Simulation summary

surface reaction TaBr5* → TaBr4* + Br* on silicon-terminated TaSi2(10-12) precovered with 3.9 N(CH3)2/nm², surface cell area 1.53 nm²
functional: rev-vdW-DF2
remark: the surface itself rearranges
Ta–Br distance in the transition state, breaking bond: 3.20 angstrom
ν‡ (magnitude of the imaginary frequency, fixed slab): 54 1/cm
net QTAIM charge on the adsorbate in the transition state: -0.65 e
ZPE correction to the forward barrier: -0.01 eV